r²SCAN+rVV10//rev-vdW-DF2 run on IrF5(ads) on Ir(211) (remark: the same calculation in rev-vdW-DF2 missed its lab check on binding energies) finished: harmonic free energy of adsorption at 10 Pa and 200 °C = -3.71 eV, harmonic free energy of adsorption at 10 Pa and 300 °C = -3.41 eV, harmonic free energy of adsorption at 10 Pa and 400 °C = -3.11 eV
HSE06 hybrid DFT run on zinc-blende AlAs in F-43m, interstitial Ag finished: nearest-neighbour Ag–Al distance, charge state +1 = 2.60 angstrom, nearest-neighbour Ag–Al distance, charge state 0 = 2.57 angstrom